DFT results

At the DFT-PBEsol level, NbCuNi (Pma2, no. 28) shows a formation energy of -0.05 eV/atom. According to SevenNet-0 (machine-learned potential), LiCdPS4 (I-4) has a formation energy of -0.63 eV/atom. At the TM level, Cd2Hg2SeTe3 (P1, no. 1) (remark: doubtful: it includes the strain energy of another functional's geometry) shows a formation energy of -0.21 eV/atom. According to DFT-PBEsol, OsSe4 (C2/m, no. 12) has a formation energy of -0.05 eV/atom. According to PET-OMAD-S (machine-learned potential), VRh8 (I4/mmm, no. 139) has a formation energy of -0.18 eV/atom. At the hybrid DFT (HSE06) level, Ga5N2PAs2 (R3m) (remark: doubtful: it includes the strain energy of another functional's geometry) shows a formation energy of -0.20 eV/atom. According to PET-OMat-S+D3(BJ) (machine-learned potential), CsCuC2 (P42/mmc, no. 131) has a formation energy of 0.33 eV/atom. Experimentally, BaWO4 (I41/a) has a formation enthalpy of -402 kcal/mol (298 K). According to LAK, BaWO4 (I41/amd) has a formation energy of -2.93 eV/atom. At the MACE-MPA-0 (machine-learned potential) level, Ni2Zn (Immm) shows a formation energy of -0.13 eV/atom. According to hybrid DFT (HSE06), ScNbNi4Al2 (P-6m2, no. 187) has a formation energy of -0.54 eV/atom. At the SCAN level, Pb2Sn2STe3 (P4/mmm, no. 123) shows a formation energy of -0.29 eV/atom. According to DFT (r2SCAN), Sr2ScAgO6 (Fm-3m) has a formation energy of -2.21 eV/atom.